According to LDA, As substituting for S (next to 3 Ta) in TaMoS4 (space group P-6m2) (under -1.2% of biaxial strain in the (0001) plane, 25% As) (remark: doubtful) has a density of states within about 0.4 eV of the Fermi level of 0.325 states/eV per atom.
At the PBEsol+D3(BJ) level, a neutral Ge vacancy in Mg4SiGe (space group P4/mmm) (24-atom cell, from the pure elements) (remark: doubtful: it includes the strain energy of another functional's geometry) shows a formation energy of 2.61 eV.
At the PET-OMAD-S (machine-learned potential) level, AlAsGa$_2$InSb$_3$ (space group No. 8) shows a longitudinal speed of sound in a polycrystal of 3.964 km/s, a transverse speed of sound in a polycrystal of 2.210 km/s and an elastic Debye temperature of 239.5 K.
At the PBE+D3(BJ) level, ZrTiS4 (space group P-3m1) (under +1% of biaxial strain in the (0001) plane) shows a lattice constant a of 3.543 Å and a lattice constant c of 11.18 Å.
According to r2SCAN+D3(BJ), a two-dimensional (2D) nanosheet of Ga$_2$SSe (space group No. 186) (2 layers thick) (remark: doubtful) has an electron affinity of 3.57 eV.
According to PBEsol, a Sb$_{\mathrm{Sn}}$ center (site 8 of 10) in GeSn$_5$ (space group No. 1) (1-in-20 replacement) has a lattice constant a of 4.536 Å, a lattice constant b of 7.895 Å, a lattice constant c of 12.00 Å, a mean distance from the doped site to its 4 nearest neighbours of 2.878 Å and a change in volume per atom of 0.890 %.
At the PBEsol level, AlInN$_5$Sc$_3$ (space group No. 8) shows a bulk modulus of 213 GPa.
According to PBE, a neutral O vacancy (next to 2 Hf and 1 Sn) in HfSnO4 (space group Cmmm) (24-atom cell) has a mean outward shift of the defect site's first shell of neighbours of -0.118 Å and a largest shift of a host atom of 0.666 Å.
According to PBEsol, a (100)-oriented Cu$_6$Ni surface (space group No. 12) (t$_{film}$ = 8.3 Å) has a work function of 4.68 eV.
At the LDA level, a two-dimensional (2D) nanosheet of CeO$_2$S$_2$Zr (space group No. 160) (1-layer slab) shows a formation energy of -2.68 eV/atom.
According to r2SCAN, a neutral B interstitial in ThCr2Si2-type BaPd2As2 (space group I4/mmm) (25-atom cell) (remark: doubtful: the average over energy may be far from the value at the Fermi level itself, and can even change the other way) has a density of states within about 0.4 eV of the Fermi level of 0.401 states/eV per atom.
At the PET-OMat-S (machine-learned potential) level, HgMnTe$_2$ (space group No. 160) (remark: not the ground state) shows a volume of 34.2 Å³/atom.
According to PET-OMAD-S (machine-learned potential), a (001)-oriented PtSiZr surface (space group No. 62) (t$_{film}$ = 7.5 Å) has a surface energy of 2.37 J/m2.
At the PBE level, K2Na2Pb2PN3 (space group Fmm2) shows a formation energy of 0.41 eV/atom.
At the PBE level, a Sn$_{\mathrm{In}}$ center in InNb$_3$ (space group No. 223) (1-in-8 replacement) shows a density of states within about 0.4 eV of the Fermi level of 1.276 states/eV per atom.
At the r2SCAN+D3(BJ) level, O$_3$ScY (space group No. 8) (remark: doubtful) shows a hole mass (harmonic mean over directions) of 1.383 m_e.
According to WC, AlInN$_4$Y$_2$ (space group No. 25) (remark: doubtful: the cell and its end members may not have kept one structure) has an energy of mixing from Y3InN4 and Al3InN4 in the Pmmm structure of 91.21 meV/atom.
At the PBE+D3(BJ) level, a neutral O$_{\mathrm{i}}$ center in Ag$_2$Na (space group No. 227) (24-atom cell, Ag-rich growth conditions) (remark: doubtful: it includes the strain energy of another functional's geometry) shows a formation energy of -0.94 eV.
According to LDA, an Al$_{\mathrm{Si}}$ center in Ge$_4$Si$_3$Ta (space group No. 215) (16.7% Al doping) (remark: doubtful) has a density of states within about 0.4 eV of the Fermi level of 0.255 states/eV per atom.
At the PBEsol level, the (110) surface of NiCuZn2 (space group P4/mmm) (7.7 Å film) (remark: doubtful: it includes the strain energy of another functional's geometry) shows a surface energy of 1.65 J/m2.
According to PET-OMat-S (machine-learned potential), a (11$\bar{2}$0)-oriented SSeTi$_2$ surface (space group No. 187) (t$_{film}$ = 9.8 Å) has a surface energy of 0.90 J/m2.
According to HSE06@PBE, MgO$_2$Zn (space group No. 26) has a calculated band gap of 3.87 eV. Experiment gives Mg0.5Zn0.5O (alloy) a band gap of 4.5 eV (film).
At the PET-OMat-S (machine-learned potential) level, a Ga$_{\mathrm{Sb}}$ center in rock-salt tin antimonide (1-in-16 replacement) shows a substitution energy of 0.49 eV.
According to PBEsol, a neutral V$_{\mathrm{Pt}}$ center in AuCu3-type Pt$_3$Y (32-atom cell, Pt-rich growth conditions) (remark: doubtful) has a formation energy of 1.72 eV.
According to EAM (force field), CoPt2Ni (space group Pmmm) has a lowest optical phonon at the zone centre (negative if imaginary) of 72.95 cm⁻¹.
At the MACE-MPA-0+D3(BJ) (machine-learned potential) level, a neutral V$_{\mathrm{C}}$ center in Al$_2$CTe (space group No. 160) (28-atom supercell, referenced to the pure elements) shows a formation energy of 0.62 eV.
According to r2SCAN, KO$_6$RbTa$_2$ (space group No. 12) has a calculated band gap of 4.11 eV.
According to PBE+D3(BJ), a two-dimensional (2D) nanosheet of CuI$_2$O$_2$Sr$_2$ (space group No. 139) (1-layer slab) has a work function of 6.02 eV.
According to PBEsol, BiCa$_{12}$O$_3$P$_2$Sb$_3$ (space group No. 42) has a formation energy of -1.68 eV/atom.
According to rev-vdW-DF2, CsCl-type BeCo has a magnetic moment of 0.17 μB/atom.
According to PBEsol, a (11$\bar{2}$0)-oriented Co$_2$FeNi$_4$ surface (space group No. 166) (t$_{film}$ = 3.7 Å) has a work function of 4.54 eV.
According to PBE, melilite-type La$_2$N$_4$O$_3$Si$_3$ has a volume of 13.3 Å³/atom.